DFT-r2SCAN run on Pd2CoSe4 in Imma finished: CIELAB lightness L* = 77, a* (CIELAB colour) = -1, CIE b* = 3, CIELAB chroma = 3
DFT-r2SCAN run on CuPdMgSc in F-43m finished: CIELAB lightness L* = 72, a* (CIELAB colour) = 13, CIE b* = 6, CIELAB chroma = 15
DFT-r2SCAN run on Hf2Pd3Cu in P4mm finished: CIELAB lightness L* = 67, a* (CIELAB colour) = -3, CIE b* = -7, CIELAB chroma = 7
DFT-r2SCAN run on SrMgZn2Ge2 in P-3m1 finished: CIELAB lightness L* = 79, a* (CIELAB colour) = -1, CIE b* = -3, CIELAB chroma = 3
DFT-r2SCAN run on AlCrMn2 in P4/mmm finished: CIELAB lightness L* = 74, a* (CIELAB colour) = 0.00, CIE b* = -1, CIELAB chroma = 1
DFT-r2SCAN run on Sn3AuSr2 in Fmmm finished: CIELAB lightness L* = 75, a* (CIELAB colour) = 0.00, CIE b* = 3, CIELAB chroma = 3
DFT-r2SCAN run on Cr4MoW3 in P4/mmm finished: CIELAB lightness L* = 81, a* (CIELAB colour) = -1, CIE b* = -1, CIELAB chroma = 2
DFT-r2SCAN run on AgFeLa2N in P4/mmm finished: CIELAB lightness L* = 75, a* (CIELAB colour) = -4, CIE b* = 4, CIELAB chroma = 5
DFT-r2SCAN run on Ag16Ba6N in Im-3m finished: CIELAB lightness L* = 79, a* (CIELAB colour) = 1, CIE b* = 4, CIELAB chroma = 4
DFT-r2SCAN run on AuPt3Th4 in Imm2 finished: CIELAB lightness L* = 79, a* (CIELAB colour) = -3, CIE b* = 14, CIELAB chroma = 14
DFT-r2SCAN run on Sn2PdNiLa in P4/nmm finished: CIELAB lightness L* = 74, a* (CIELAB colour) = 2, CIE b* = 10, CIELAB chroma = 10
DFT-r2SCAN run on Zn2Ba2GeSi in P4mm finished: CIELAB lightness L* = 78, a* (CIELAB colour) = -3, CIE b* = 2, CIELAB chroma = 3
DFT-r2SCAN run on NbHf2ScC4 in P2/m finished: CIELAB lightness L* = 73, a* (CIELAB colour) = 1, CIE b* = 3, CIELAB chroma = 3
DFT-r2SCAN run on SnIrNiSc in F-43m finished: CIELAB lightness L* = 70, a* (CIELAB colour) = 2, CIE b* = -4, CIELAB chroma = 4
DFT-r2SCAN run on AlPtPd2 in I4/mcm finished: CIELAB lightness L* = 83, a* (CIELAB colour) = -3, CIE b* = 4, CIELAB chroma = 5
DFT-r2SCAN run on Ag6InSb in P-6m2 finished: CIELAB lightness L* = 86, a* (CIELAB colour) = 5, CIE b* = 4, CIELAB chroma = 7